crystal, system, functional, remark, result
"Si(110)–NiSi interface, with interfacial Li", -, r2SCAN meta-GGA, -, interface energy 1.04 J/m²
I-42d ZnGeP2(110) on F-43m CuCl(110), -, r²SCAN+rVV10 with dielectric-dependent hybrid r²SCAN band edges, this method missed its lab check, valence offset (film less substrate) 0.66 eV; conduction offset (film less substrate) -0.50 eV
Fm-3m TiN(100) on P63/mmc WSe2(0001), -, r²SCAN+rVV10, -, shortest distance across 2.98 Å; interface dipole -1.23 eV
cubic CrN(100)/tetragonal AlGaAs2(100) [zincblende (110)] interface, -, r²SCAN+rVV10, -, work of separation 0.95 J/m²; shortest distance across 2.00 Å; interface dipole -1.23 eV
In(101) on Mo2B(101) (CuAl2 structure), -, r²SCAN+rVV10, -, work of separation 2.86 J/m²; work of adhesion (at most twice the metal's surface energy) 1.03 J/m²; contact angle 0 degrees; spacing 1.95 Å
cubic SrF2(110) covered by tetragonal BaTe3(100), -, r²SCAN+rVV10 with HSE06 band edges, -, valence offset (film less substrate) 2.96 eV; conduction offset (film less substrate) -4.73 eV
trigonal CaZn2P2(10-11)/tetragonal CuAlS2(101) interface, -, r²SCAN+rVV10, -, work of separation 0.64 J/m²; shortest distance across 2.24 Å; interface dipole -0.64 eV
orthorhombic Mo2C(010)/monoclinic Pd5B2(11-1) interface, -, r²SCAN+rVV10, -, work of separation 3.73 J/m²; shortest distance across 1.56 Å; contact potential -0.41 eV
WSi2 on 4H-SiC(000-1), -, r2SCAN meta-GGA, -, interface energy 2.39 J/m²
In0.4375Ga0.5625As0.9375P0.0625/In0.5625Al0.4375As interface grown on InP(001), -, HSE06 + spin-orbit coupling, -, electron barrier from the first layer into the second 0.387 eV; hole barrier from the first layer into the second 0.222 eV; theoretical first layer's gap 0.684 eV; theoretical second layer's gap 1.293 eV
Rh(111) on AlN(10−10) (wurtzite structure), -, r²SCAN+rVV10, this method failed its lab check, work of separation 2.64 J/m²; work of adhesion (at most twice the metal's surface energy) 2.64 J/m²; contact angle 91 degrees
Pd(001) deposited on tetragonal zirconia-structured HfO2(001), -, r²SCAN+rVV10, -, spacing 1.75 Å
6H-SiC(000-1)–Ti3SiC2 interface, -, r2SCAN meta-GGA, -, interface energy 0.56 J/m²
tetragonal Ta5Si3(211)/rhombohedral YOF(0001) interface, -, r²SCAN+rVV10, -, shortest distance across 2.05 Å; interface dipole 1.27 eV
"S-doped CoSi2/Si(001) interface, 7-fold model (S on Si site)", 0.84×10¹⁴ cm⁻², r2SCAN meta-GGA, another sort of site lies lower; the contact is strongly strained; an idealized interface; this method failed its lab check, segregation energy (from the interior of Si) -1.21 eV; segregation energy (from the interior of CoSi2) -0.51 eV
P63/mmc Tm(10-10) on Fm-3m LiH(100), -, r²SCAN+rVV10, this method failed a lab check: work of separation, work of separation 0.67 J/m²
Ge_Si at the CoSi2(110)/Si(110) interface, 1.59×10¹⁴ cm⁻², HSE06 hybrid DFT, an idealized interface; the same calculation in r2SCAN failed its lab check, electron barrier 0.45 eV; hole barrier 0.70 eV
tetragonal Mo5Si3(101)/monoclinic Pt3Si(110) interface, -, r²SCAN+rVV10, -, work of separation 4.00 J/m²; shortest distance across 2.40 Å; contact potential -1.23 eV
Ni(001) deposited on YF3(010), -, r²SCAN+rVV10, -, spacing 2.02 Å
GaSb(110)–YRh2 interface, -, r2SCAN meta-GGA, -, interface energy 0.12 J/m²
Ir(111) on WSi2(110) (molybdenum disilicide structure), -, r²SCAN+rVV10, this method failed its lab check, work of separation 5.20 J/m²; work of adhesion (at most twice the metal's surface energy) 5.20 J/m²; contact angle 38 degrees
monoclinic Pb2O3(10-1) covered by cubic CdS(110), -, r²SCAN+rVV10 with HSE06 band edges, -, valence offset (film less substrate) -0.14 eV; conduction offset (film less substrate) -0.02 eV
Cu with K in solid solution, -, r2SCAN meta-GGA, -, slope of the stacking-fault energy -4.894 mJ/m² per at.%; stacking-fault energy of the pure metal 51.074 mJ/m²; volume added per dissolved atom 16.699 Å³
AlP/In0.0625Al0.0625Ga0.875P on GaP(001), -, HSE06 + spin-orbit coupling, -, electron barrier from the first layer into the second 0.554 eV; hole barrier from the first layer into the second -0.591 eV; theoretical first layer's gap 2.204 eV; theoretical second layer's gap 2.167 eV
AlSb/Hg0.1875Cd0.8125Se interface grown on GaSb(110), -, HSE06 + spin-orbit coupling, -, hole barrier from the first layer into the second 0.979 eV; theoretical first layer's gap 1.433 eV; theoretical second layer's gap 1.038 eV
orthorhombic Cu3Sn(100)/trigonal ZrSe2(0001) interface, -, r²SCAN+rVV10, -, shortest distance across 2.46 Å; interface dipole -0.51 eV
orthorhombic YF3(010) covered by fcc Al(100), -, r²SCAN+rVV10 with HSE06 band edges, this method failed a lab check: a barrier's change between two metals on one substrate, electron barrier 3.09 eV; hole barrier 7.22 eV
B_Si at the NiSi2(110)/Si(110) interface, 1.59×10¹⁴ cm⁻², r2SCAN meta-GGA, a nearly equal site gives another shift; an idealized interface; this method failed its lab check, "energy relative to the main interface site (in place of Si, in the interior of Si) 0.63 eV; energy relative to the main interface site (in place of Si, in the fifth atomic layer of Si) 0.47 eV; energy relative to the main interface site (in place of Si, in the third atomic layer of Si) 0.21 eV; energy relative to the main interface site (in place of Si, in the second atomic layer of Si) 0.00 eV; energy relative to the main interface site (in place of Si, in the first atomic layer of Si) 0.01 eV; energy relative to the main interface site (in place of Si, in the interior of NiSi2) 1.18 eV"
AlB2-type YSi2(10-10)/hexagonal Na3As(10-11) interface, -, r²SCAN+rVV10, this method failed a lab check: work of separation, work of separation 0.82 J/m²
ZnS(110)–ZrGe2 interface, -, r2SCAN meta-GGA, -, interface energy 0.08 J/m²
hexagonal BaAgSb(11-20) covered by monoclinic VS4(11-1), -, r²SCAN+rVV10 with HSE06 band edges, -, valence offset (film less substrate) -0.94 eV; conduction offset (film less substrate) 0.26 eV
orthorhombic Cu2CdGeS4(010)/cubic PbSe(111) interface, -, r²SCAN+rVV10, -, work of separation 0.26 J/m²; shortest distance across 3.07 Å; interface dipole 0.23 eV